Calculated properties

rVV10 predicts that a Mo_Ti center in CuNb2Ti (space group No. 99) (on 1 of 8 sublattice sites) has a density of states within about 0.4 eV of the Fermi energy of 1.016 states/eV per atom.
SOGGA gives a Bi_Sb center (site 1 of 2) in Sb3Te4Y8 (space group No. 12) (on 1 of 6 sublattice sites) a density of states within about 0.4 eV of the Fermi energy of 0.490 states/eV per atom.